DFT results

monoclinic Sc$_3$In$_3$AlGaN$_8$ in P2/m by r2SCAN+D3(BJ) → mean high-frequency relative permittivity 7.989, direction-averaged n(0) 2.826
orthorhombic LaYIn$_2$O$_6$ in Pmn2$_1$ by PBEsol → mean high-frequency relative permittivity 4.816, direction-averaged n(0) 2.195
tetragonal Ca$_3$AsFBr$_2$ in P4/mmm by PBEsol+D3(BJ) → mean high-frequency relative permittivity 4.701, direction-averaged n(0) 2.168, birefringence n$_∥$ − n$_⊥$ relative to the optic axis 0.144
RbIBr2 in P63/mmc, on the lattice of KIBr2 by r2SCAN → mean high-frequency relative permittivity 2.874, direction-averaged n(0) 1.695, birefringence n$_∥$ − n$_⊥$ relative to the optic axis 0.602
trigonal SnSi$_3$O$_8$ in P3 by PBEsol → mean high-frequency relative permittivity 2.347, direction-averaged n(0) 1.532, birefringence n$_∥$ − n$_⊥$ relative to the optic axis -0.010
Rb2YScSeS3 in Pm by PBEsol → mean high-frequency relative permittivity 5.630, direction-averaged n(0) 2.373
tetragonal Ti$_4$Pt$_4$GeSi$_3$ in I$\bar{4}$2m by PBEsol (remark: doubtful) → mean high-frequency relative permittivity 18.24, mean phonon thermal conductivity κ$_{ph}$ at a temperature of 300 K 24.14 W m⁻¹ K⁻¹, lattice thermal conductivity κ$_⊥$ (normal to c) at 300 K 24.81 W m⁻¹ K⁻¹, c-axis phonon thermal conductivity κ$_{ph}$ at T = 300 K 22.80 W m⁻¹ K⁻¹, directionally averaged lattice thermal conductivity at 300 K without isotope scattering 24.77 W m⁻¹ K⁻¹, direction-averaged n(0) 4.271
KPbF3 in Pmmn by EV93 → mean high-frequency relative permittivity 2.457, direction-averaged n(0) 1.567
hexagonal WN$_2$ in P6$_4$22 by PBEsol (remark: doubtful) → mean high-frequency relative permittivity 10.42, direction-averaged n(0) 3.228
Ag4Cl3Br in I-42m, -0.75% uniaxial strain along [001] by r2SCAN → mean high-frequency relative permittivity 3.638, direction-averaged n(0) 1.907
Al2In2CaBaTe8 in No. 89 by r2SCAN → mean high-frequency relative permittivity 7.393, direction-averaged n(0) 2.719
orthorhombic Au$_4$BrCl$_3$ in Amm2 by PBEsol (remark: doubtful) → mean high-frequency relative permittivity 6.756, direction-averaged n(0) 2.599
chalcopyrite ZnGeP$_2$ in I$\bar{4}$2d, (001) in-plane biaxial strain of -1.5%, no out-of-plane cell relaxation by PBEsol (remark: doubtful) → mean high-frequency relative permittivity 12.09, direction-averaged n(0) 3.476 [experiment: unstrained ZnGeP2 (chalcopyrite, I-42d): electronic permittivity = 10.07, refractive index = 3.09]
orthorhombic La$_4$Se$_3$O$_4$ in Amm2, (010) in-plane biaxial strain of -2.4%, no out-of-plane cell relaxation by r2SCAN (remark: doubtful: the k-mesh, or the interpolation on it, may be too coarse) → mean high-frequency relative permittivity 8.594
Rb2Ca2SbBi in P4mm, -1.5% uniaxial strain along [100] by PBEsol (remark: doubtful) → mean high-frequency relative permittivity 6.602, direction-averaged n(0) 2.569
K3RbCl4F4 in Amm2 by PBEsol → mean high-frequency relative permittivity 2.648, direction-averaged n(0) 1.627